DFT results

Cd₄Zn₂SSe₅ [P3m1, #156] (-1.5% biaxial strain in the (0001) plane) was studied in LDA, where its effective mass of electrons equals 0.05 m0.
InAlP₂ [P4̄m2, #115] was studied in PBEsol+D3(BJ), where its effective mass of electrons equals 0.15 m0.
Within PBE, Bi2ScAlO6 [P-6m2] is found to have an effective mass of electrons of 0.29 m0.
Within r2SCAN, Cs₂SnGeBr₆ [P4/m, #83] is found to have an effective mass of electrons of 0.10 m0.